a free-standing (110) film of 8 cation layers cut from polar orthorhombic (Pca21) HfO2 (polar axis c, with 4 H2O taken up on each face per 36 Å² cell) was studied in LDA on r2SCAN+rVV10 geometries (remark: not checked against measurements), where its energy relative to the bulk monoclinic (P21/c) phase and free H2O at 0 K equals -291.9 meV per cation and its energy of the crystal that it was cut from relative to the bulk monoclinic (P21/c) phase equals 48.6 meV per cation.
Within transition-state theory on r2SCAN+rVV10, the etch step (*O)3SiF + HF(g) → (*O)2SiF2 + *OH (HF breaking the Si-O back bond, with a neighbouring group of the surface as the proton's relay) on OH-terminated a-SiO2, 4.1 OH/nm² (initial bond lengths at one Si site: Si–F 1.58 Å, Si–O 1.60, 1.61, 1.63 Å, cell area 1.45 nm²) (remark: this method missed its lab check on barriers; one patch of a glass that a learned potential made; one site of one small amorphous model; the reference surface relaxed to a lower form; the surface is metastable, as it has a lower form) is found to have a log10 of the rate of crossing the barrier in s⁻¹ (from the gas at 1 Torr, per free site, 250 °C) of 0.1, a log10 of the rate of crossing the barrier in s⁻¹ (from the gas at 1 Torr, per free site, 600 °C) of 0.8, a log10 of the rate constant of crossing the barrier in s⁻¹ (from the adsorbed state, 25 °C) of -1.4, a log10 of the rate constant of crossing the barrier in s⁻¹ (from the adsorbed state, 250 °C) of 4.4 and a log10 of the rate constant of crossing the barrier in s⁻¹ (from the adsorbed state, 600 °C) of 7.5.
Within LAK on r2SCAN geometries, an In atom (neighbours O at 2.14, 2.15, 2.18, 2.33 and 2.54 Å; nearest metal Zn at 2.99 Å; 2.01 Å from the defect) with the most spin in its sphere at an O vacancy (charge +1; the missing O was bonded to 2 In and 1 Zn; nearest metals In at 2.0 Å, In at 2.0 Å, Zn at 2.2 Å, Zn at 3.1 Å and Ga at 3.1 Å) in reduced-density amorphous InGaZnO4 (ρ = 5.24 g cm⁻³) (remark: a learned potential made the glass; this form is never the stable one in HSE06) is found to have a net s spin on the atom (in its PAW sphere) of 0.109 electrons, a net p spin on the atom (in its PAW sphere) of 0.063 electrons and a net d spin on the atom (in its PAW sphere) of 0.005 electrons.
Within ωB97M-V//ωB97X-D3(BJ), the gas-phase dissociative ionization e⁻ + SiMe3(nBu) → SiMe3⁺ + nBu + 2 e⁻ (remark: not checked against measurements) is found to have a thermochemical threshold energy at 0 K of 9.94 eV.
Mg incorporated on the In sublattice in w-indium(III) nitride (q = -1, defect density 1×10²⁰ cm⁻³, without phonon-carrier scattering) was studied in r2SCAN + T-matrix and Boltzmann transport (remark: this method missed its lab check on dopants that give free carriers; the defect's scattering is probably a little low), where its lattice thermal conductivity at 300 K (perpendicular to c) equals 65.8 W/(m K) and its lattice thermal conductivity at 300 K (along c) equals 70.3 W/(m K).
Within HSE06 ΔSCF, an added N atom (bonded to 2 Al at 1.84 to 1.94 Å, 1 Ga at 1.97 Å and 1 Zn at 2.00 Å; 1.2 Å into the amorphous Al2O3 from the interface) at an O vacancy with 2 N in place of 2 O beside it (charge +3; spin moment 1 μB; 1.3 Å into the amorphous Al2O3 from the interface) in a stack of bilayer of a-Al2O3 on top of a-InGaZn4O7 (remark: atoms' shifts narrowly missed their lab check; one small model of the interface; the mean of any spin-split line; includes a wider rearrangement of the stack; atoms move off their sites) is found to have a core-level N 1s binding energy (from the valence band maximum of amorphous InGaZn4O7, calibrated to one measured line) of 395.05 eV.
(Ca, Zr)-codoped w-AlN with Ca on 8.33% and Zr on 8.33% of cation sites ((0001) film, +2% epitaxial strain, one Al40Ca4Zr4N48 SQS supercell) was studied in r2SCAN+rVV10, where its effective coordination number of N equals 3.7 and its mean bond length of N equals 1.935 Å.
Within harmonic transition-state theory on RPBE//rev-vdW-DF2, the reaction CH2CH* → CH2C* + H* on Al/Ir-terminated IrAl(110) is found to have a log10 of the forward rate constant in s⁻¹ (200 °C) of 7.0, a log10 of the forward rate constant in s⁻¹ (300 °C) of 8.1, a log10 of the forward rate constant in s⁻¹ (400 °C) of 8.8 and a log10 of the backward rate constant in s⁻¹ (300 °C, per site at unit coverages) of 6.4.